compound & case & theory & remark & result \\
\hline
sinoite (disilicon dinitride oxide) & carbon–carbon defect pair ($\mathrm{C_{N}}$–$\mathrm{C_{N}}$), global-minimum configuration found for each charge state & HSE06 & not checked against measurements & trace of the relaxation volume tensor for q = +2, E$_F$ at the VBM 4.2 Å3; V$_{rel}$ (q = +2, E$_F$ = CBM) 22.8 Å3; formation energy shift per percent of tensile biaxial (001) strain, q = +2, at E$_F$ = E$_V$ 105 meV/%; first derivative of the defect formation energy with respect to tensile strain, [100] uniaxial stress, q = +2, Fermi level pinned at the top of the valence band -30 meV/% \\
4H-carborundum & magnesium–beryllium defect pair ($\mathrm{Mg_{Si}}$–$\mathrm{Be_{Si}}$), global-minimum configuration found for each charge state & DD-r2SCAN & the spin is unsure; not checked against measurements & trace of the relaxation volume tensor for q = -1, E$_F$ at the VBM 6.6 Å3; V$_{rel}$ (q = -1, E$_F$ = CBM) 6.1 Å3; formation energy shift per percent of tensile biaxial (001) strain, q = -1, at E$_F$ = E$_V$ -67 meV/%; rate of change of the formation energy with uniaxial-stress tensile strain along [100], q = -1, Fermi energy at the valence band edge, lowest value over orientations -65 meV/%; maximum strain derivative of the defect formation energy over orientations, uniaxial tension along [100], charge state -1, Fermi level at the VBM 26 meV/% \\